Simulation summary

clinohedrite (CaZnSiO₄·H₂O)
functional: r2SCAN+rVV10
density: 3.39 g/cm³
energy above competing phases: -9 meV/atom
cohesive energy: 5.09 eV/atom
experimental value: density 3.33 g/cm³ (clinohedrite)

tetragonal BaAgIn₂Sn [No. 107]
functional: r²SCAN
bulk modulus: 46 GPa

tetragonal TaNi₆In [No. 123]
functional: r²SCAN
magnetic moment: 0.00 μB/atom

Sb3AsTe6 [P21/m]
functional: r2SCAN+D4
magnetic moment: 0.00 μB/atom

Zn2GeO4 [R-3]
functional: r²SCAN
formation energy: -1.75 eV/atom

Ti4Ni2As3 [P21/m]
functional: r2SCAN+rVV10
bulk modulus: 168 GPa

half-Heusler ZrPtSn, gap: own, wavelength: 2000, thickness: 500
functional: r²SCAN
calculated height of the onset of absorption above the band gap: 0.83 eV
calculated Kane energy of the transition across the least direct gap: 1.30 eV
refractive index at 2000 nm: 3.87
birefringence at 2000 nm: 0.000

RbInTe2 [I4/mcm], (100) surface
functional: r2SCAN+rVV10
surface energy: 0.30 J/m2

tetragonal ordered Mg₀.₂₅Zn₀.₇₅S [No. 121]
functional: HSE
magnetic moment: 0.00 μB/atom

Ti2PbSi3 [Pmmn]
functional: r²SCAN
volume: 16.9 Å³/atom

monoclinic ordered CdSiSb₀.₅As₁.₅ [No. 5]
functional: HSE
formation energy: -0.12 eV/atom

Zr2Fe3Si [P63/mmc], (11-21) surface
functional: r²SCAN
surface energy: 2.42 J/m2

monoclinic MnSbSe₂Cl [No. 12]
functional: HSE
calculated least direct gap: 1.84 eV

hexagonal Sc₂InS [No. 194], spin-orbit: if heavy
functional: isotropic Eliashberg theory in r2SCAN
superconducting temperature by isotropic Eliashberg theory: 0.0 K

monoclinic Cu₂ZnSiSe₂S₂ [No. 5], element: Zn
functional: r2SCAN, harmonic
root-mean-square displacement of Zn along one axis at 298 K by r2SCAN: 0.110 Å

monoclinic MnCr₃V₄O₁₆ [No. 10]
functional: r2SCAN+U
formation energy: -2.32 eV/atom